When MgPt2Ga (P4/mmm) is calculated with N12-SX, the calculated band gap is 0.00 eV.

When Y3GeTe2 (P-3m1) is calculated with HISS+SOC, the calculated band gap is 0.00 eV.

When RhNiP (P-62m) is calculated with PBEsol+DMFT, the calculated band gap is 0.00 eV.

We ran sX-LDA on NaCaBN2 (I-4m2) and found that its calculated band gap is 2.31 eV.

When Cd2HgSeTe2 (Imm2) is calculated with DFT (r2SCAN), the calculated band gap is 0.44 eV.

We ran hybrid DFT (HSE06) on Ni3O4 (Cmmm) (remark: not the ground state; doubtful: it relaxed to a cell whose proportions differ from the given one's by over 8%) and found that its calculated band gap is 0.00 eV.

We ran DSH on 1:2 ordered perovskite Ba3CaTa2O9 and found that its calculated band gap is 6.13 eV.

We ran evGW0@r²SCAN on ordered Mg0.25Hg0.75S (P-43m) and found that its calculated band gap is 1.18 eV.